First-principles data

Ca2NiRhSn4 in Amm2, no. 38, (100)-oriented surface, Sn-terminated, with CaNi beneath and, on the other side, Sn-terminated, with CaRh beneath by r2SCAN => mean surface energy 0.88 J/m², mean tensile surface stress averaged over directions 1.3 N/m
diamond cubic Si in Fd-3m, no. 227, defect pair of interstitial Si and Sn on a lattice site by r2SCAN => binding energy (positive if they attract) (Sn_Si(0) + Si_i(+2) → Sn_Si–Si_i(+2)) 0.10 eV, binding energy (positive if they attract) (Sn_Si(0) + Si_i(0) → Sn_Si–Si_i(0)) -0.07 eV, binding energy (positive if they attract) (Sn_Si(0) + Si_i(-1) → Sn_Si–Si_i(-1)) -0.05 eV
cubic ZnSe, defect pair of Zn-site Li and Zn-site Li by HSE06 => binding energy (positive if they attract) (Li_Zn(-1) + Li_Zn(-1) + 2 h⁺ → Li_Zn–Li_Zn(0)) 0.60 eV, binding energy (positive if they attract) (Li_Zn(-1) + Li_Zn(-1) → Li_Zn–Li_Zn(-2)) -0.43 eV
BaSm2S4 in Pnma, (001) surface, ending in S over S and Ba by r2SCAN+rVV10 (remark: 4f levels left out) => tensile surface stress averaged over directions 0.8 N/m